Computed values

cadmium telluride (space group #216), in biaxial tension in (110), equal strains in the plane, free along its normal | DFT-r2SCAN | perpendicular strain ε_⊥ at an in-plane biaxial strain of 0.8% -0.7 % | perpendicular strain ε_⊥ at an in-plane biaxial strain of 2% -1.7 % | perpendicular strain ε_⊥ at an in-plane biaxial strain of 4% -3.2 % | perpendicular strain ε_⊥ at an in-plane biaxial strain of 6% -4.4 % | perpendicular strain ε_⊥ at an in-plane biaxial strain of 8% -5.4 % | perpendicular strain ε_⊥ at an in-plane biaxial strain of 10% -6.2 %
CuBe (space group Pm-3m), in shear on (110) along [1-11], other stresses relaxed | DFT-r2SCAN | relative change in shear-plane spacing at 17.5% shear strain 2.2 % | relative change in shear-plane spacing at 19.2% shear strain 2.4 %
nickel monoaluminide (space group #221), in shear on (110) along [1-10], other stresses relaxed | DFT-r2SCAN | relative change in shear-plane spacing at 42% shear strain 5.8 % | relative change in shear-plane spacing at 45.5% shear strain 7.1 %
titanium aluminide (space group #123), L10 structure, in biaxial tension in (001), equal strains in the plane, free along its normal | DFT-r2SCAN (remark: run without spin, though a magnetic state lies lower at the highest stress; past the first instability in r2SCAN) | perpendicular strain ε_⊥ at an in-plane biaxial strain of 8% -9.6 % | perpendicular strain ε_⊥ at an in-plane biaxial strain of 9% -11.3 % | perpendicular strain ε_⊥ at an in-plane biaxial strain of 10% -13.9 %
gallium oxide (space group #167), corundum-type structure, in shear on (0001) along [-1100], other stresses relaxed | DFT-r2SCAN (remark: past the first instability in r2SCAN) | relative change in shear-plane spacing at 17.5% shear strain 1.8 % | relative change in shear-plane spacing at 21% shear strain 2.7 % | relative change in shear-plane spacing at 22.8% shear strain 3.1 % | relative change in shear-plane spacing at 24.5% shear strain 3.6 %